reduced-density amorphous InGaZnO4 (ρ = 5.24 g cm⁻³), In atom (neighbours O at 2.07, 2.14, 2.16, 2.20, 2.28 and 2.60 Å; nearest metal Ga at 2.88 Å; 3.92 Å from the defect) at an O vacancy (charge +2; the missing O was bonded to 1 In, 1 Ga and 1 Zn; nearest metals Zn at 2.2 Å, Ga at 3.0 Å, Zn at 3.4 Å, In at 3.4 Å and Zn at 3.4 Å) by DFT-r2SCAN (remark: not checked against measurements; a learned potential made the glass; the structure isn't a minimum in HSE06; includes a lasting rearrangement of the glass; without the cell's charged background, about 0.2 eV higher per unit of positive charge; with the core hole its sign may differ) → initial-state In 1s binding-energy shift (relative to its element's mean in the defect-free film) 0.43 eV, initial-state In 1s binding-energy shift (relative to the same atom without the defect) 0.67 eV